ruthenium monosilicide (Pm-3m), solute Sn atoms, chemical-potential range limited by precipitation of the pure elements or by vacancies forming spontaneously, without other compounds as competing phases by RPBE on r2SCAN geometries (remark: not checked against measurements) => Q_int (equilibrium, Ru-rich, from the most stable site) 8.85 eV, Q_int (equilibrium, Si-rich, from the most stable site) 8.38 eV
iridium(IV) oxide (P4_2/mnm), solute Re atoms, chemical-potential range limited by precipitation of the pure elements or by vacancies forming spontaneously, without other compounds as competing phases by RPBE on r2SCAN geometries (remark: not checked against measurements) => Q_int (equilibrium, Ir-rich, from the most stable site) 6.68 eV, Q_int (equilibrium, O-rich, from the most stable site) 8.51 eV
Ta4N5 (I4/m), dissolved Y, rich limits set by the pure elements or spontaneous vacancies, ignoring other compounds by PBEsol on r2SCAN geometries (remark: not checked against measurements; this route is in doubt) => Q_int (equilibrium, Ta-rich, from the most stable site) 5.46 eV, Q_int (equilibrium, N-rich, from the most stable site) 8.06 eV
rhodium monosilicide (Pnma), solute Na atoms, chemical-potential range limited by precipitation of the pure elements or by vacancies forming spontaneously, without other compounds as competing phases by r²SCAN (remark: not checked against measurements) => Q_int (equilibrium, Rh-rich, from the most stable site) 3.98 eV, Q_int (equilibrium, Si-rich, from the most stable site) 3.59 eV
IrSi (Pnma), dissolved Li, rich limits set by the pure elements or spontaneous vacancies, ignoring other compounds by RPBE on r2SCAN geometries (remark: not checked against measurements) => Q_int (equilibrium, Ir-rich, from the most stable site) 1.44 eV, Q_int (equilibrium, Si-rich, from the most stable site) 2.77 eV
titanium disilicide (Fddd), solute Re atoms, chemical-potential range limited by precipitation of the pure elements or by vacancies forming spontaneously, without other compounds as competing phases by optB86b-vdW on r2SCAN geometries (remark: not checked against measurements) => Q_int (equilibrium, Ti-rich, from the most stable site) 3.26 eV, Q_int (equilibrium, Si-rich, from the most stable site) 4.91 eV
nickel disilicide (Fm-3m), solute Ta atoms, chemical-potential range limited by precipitation of the pure elements or by vacancies forming spontaneously, without other compounds as competing phases by optB86b-vdW on r2SCAN geometries (remark: not checked against measurements; this route is in doubt) => Q_int (equilibrium, Ni-rich, from the most stable site) 4.99 eV, Q_int (equilibrium, Si-rich, from the most stable site) 4.83 eV
HfC (Fm-3m), dissolved Na, rich limits set by the pure elements or spontaneous vacancies, ignoring other compounds by r²SCAN (remark: not checked against measurements) => Q_int (equilibrium, Hf-rich, from the most stable site) 3.36 eV, Q_int (equilibrium, C-rich, from the most stable site) 4.80 eV
tantalum(III) nitride (P-62m), solute Pd atoms, chemical-potential range limited by precipitation of the pure elements or by vacancies forming spontaneously, without other compounds as competing phases by optB86b-vdW on r2SCAN geometries (remark: not checked against measurements; may not be converged with the cell's size; this route is in doubt) => Q_int (equilibrium, Ta-rich, from the most stable site) 6.84 eV, Q_int (equilibrium, N-rich, from the most stable site) 9.53 eV
zirconium boride (P6/mmm), solute Be atoms, chemical-potential range limited by precipitation of the pure elements or by vacancies forming spontaneously, without other compounds as competing phases by RPBE on r2SCAN geometries (remark: not checked against measurements; may not be converged with the cell's size; this route is in doubt) => Q_int (equilibrium, Zr-rich, from the most stable site) 7.68 eV, Q_int (equilibrium, B-rich, from the most stable site) 6.19 eV
molybdenum hemicarbide (Pbcn), solute Ta atoms, chemical-potential range limited by precipitation of the pure elements or by vacancies forming spontaneously, without other compounds as competing phases by optB86b-vdW on r2SCAN geometries (remark: not checked against measurements) => Q_int (equilibrium, Mo-rich, from the most stable site) 7.43 eV, Q_int (equilibrium, C-rich, from the most stable site) 7.71 eV
W2C (P-31m), dissolved In, rich limits set by the pure elements or spontaneous vacancies, ignoring other compounds by optB86b-vdW on r2SCAN geometries (remark: not checked against measurements) => Q_int (equilibrium, W-rich, from the most stable site) 5.80 eV, Q_int (equilibrium, C-rich, from the most stable site) 5.88 eV
hafnium(III) nitride (Fm-3m), solute Os atoms, chemical-potential range limited by precipitation of the pure elements or by vacancies forming spontaneously, without other compounds as competing phases by RPBE on r2SCAN geometries (remark: not checked against measurements) => Q_int (equilibrium, Hf-rich, from the most stable site) 5.68 eV, Q_int (equilibrium, N-rich, from the most stable site) 6.45 eV
tungsten mononitride (Pm-3m), solute Y atoms, chemical-potential range limited by precipitation of the pure elements or by vacancies forming spontaneously, without other compounds as competing phases by r²SCAN (remark: not checked against measurements) => Q_int (equilibrium, W-rich, from the most stable site) 6.38 eV, Q_int (equilibrium, N-rich, from the most stable site) 6.94 eV
hafnium diboride (P6/mmm), solute Fe atoms, chemical-potential range limited by precipitation of the pure elements or by vacancies forming spontaneously, without other compounds as competing phases by r²SCAN (remark: not checked against measurements; may not be converged with the cell's size; this route is in doubt) => Q_int (equilibrium, Hf-rich, from the most stable site) 6.89 eV, Q_int (equilibrium, B-rich, from the most stable site) 9.00 eV
TiC (Fm-3m), dissolved Ir, rich limits set by the pure elements or spontaneous vacancies, ignoring other compounds by RPBE on r2SCAN geometries (remark: not checked against measurements) => Q_int (equilibrium, Ti-rich, from the most stable site) 6.54 eV, Q_int (equilibrium, C-rich, from the most stable site) 7.05 eV
dipalladium silicide (P-62m), solute Ge atoms, chemical-potential range limited by precipitation of the pure elements or by vacancies forming spontaneously, without other compounds as competing phases by r²SCAN (remark: not checked against measurements) => Q_int (equilibrium, Pd-rich, from the most stable site) 5.23 eV, Q_int (equilibrium, Si-rich, from the most stable site) 3.17 eV
Nb4N3 (I4/mmm), dissolved Li, rich limits set by the pure elements or spontaneous vacancies, ignoring other compounds by RPBE on r2SCAN geometries (remark: not checked against measurements) => Q_int (equilibrium, Nb-rich, from the most stable site) 5.02 eV, Q_int (equilibrium, N-rich, from the most stable site) 6.39 eV
MoP (P-6m2), dissolved Au, rich limits set by the pure elements or spontaneous vacancies, ignoring other compounds by r²SCAN (remark: not checked against measurements) => Q_int (equilibrium, Mo-rich, from the most stable site) 6.31 eV, Q_int (equilibrium, P-rich, from the most stable site) 6.27 eV